## bare Ru(0001) slab, reaction Hf(NMe2)4 → C8H23HfN4* + H* (by C-H scission; Hf(NMe2)4 = tetrakis(dimethylamido)hafnium) at a full inhibitor layer of trimethoxy(propyl)silane (bound by Si(nPr)(OMe)3 → SiC6H15O3* + ½ H2; 1.9 per nm²), 10 Pa gas pressure, 1.57 nm² cell
transition-state theory on r²SCAN+rVV10 results
remark: not checked against measurements; assumes that the H is carried off; with estimated vibrations
log10(r_net / s⁻¹) per site at 150 °C, competing reactions neglected: -11.3
log10(r_net / s⁻¹) per site at 250 °C, competing reactions neglected: -10.5
log10(r_net / s⁻¹) per site at 350 °C, competing reactions neglected: -9.8

## reaction Al(CH₃)₂Cl* + RhCl(PF₃)₂* → Al(CH₃)₂Cl₂* + Rh(PF₃)₂* on the Al/Rh-terminated RhAl(110) surface
optB88-vdW//rev-vdW-DF2 results
remark: the same calculation in rev-vdW-DF2 missed its lab check; only an estimate, as no saddle converged; further bonds break past the saddle
reaction barrier referenced to the separately adsorbed reactants: 1.30 eV